| Formula | Space group | System | Method | Remark | Result |
|---|---|---|---|---|---|
| diamond cubic Si | Fd-3m | interstitial Os, in its lowest form at each charge | HSE | - | (+2/+1) charge transition level above the VBM at -1.5% hydrostatic volume change 0.011 eV; (+2/+1) charge transition level above the VBM at +1.5% hydrostatic volume change 0.021 eV |
| wurtzite AlN | - | Ag substitutional on Al (Ag_Al), lowest formation energy configuration for each q | HSE | not checked against measurements | (-1/-2) charge transition level above the VBM at -1.5% hydrostatic volume change 2.488 eV; (-1/-2) charge transition level above the VBM at +1.5% hydrostatic volume change 2.424 eV; ε(-1/-2) − E_VBM at -2% biaxial (001) strain 2.592 eV; ε(-1/-2) − E_VBM at +2% biaxial (001) strain 2.270 eV; (-1/-2) charge transition level above the VBM at -1% strain under uniaxial stress along [100], most favorable defect orientation 2.490 eV; (-1/-2) charge transition level above the VBM at +1% strain under uniaxial stress along [100], most favorable defect orientation 2.425 eV |